Calculated properties

1. O vacancy near the interface of an amorphous HfO2 layer on a WS2 monolayer, 3.2 Å into the amorphous HfO2 from interface 1, total charge 0, reaction: among the atoms of the O vacancy + H2, a step that breaks Hf-H and forms Hf-H: r2SCAN+rVV10 (remark: one path at one site in one model; a more direct path may be much lower; a doubtful saddle; no saddle lies above both ends; not checked against measurements) ETS relative to neutral site + H2(g) -0.42 eV
2. an O vacancy near the interface of amorphous HfO2 on amorphous SiO2 (model 2), 1.0 Å into the amorphous HfO2 from interface 1, total charge 0, reaction: the O vacancy + H2 → 2 H on its cations: RPBE (remark: one path at one site in one model; the H2 is bound to the site; not checked against measurements) ETS relative to neutral site + H2(g) 0.96 eV, final-state energy on the reaction path, measured from the unreacted neutral site and isolated H2 -0.22 eV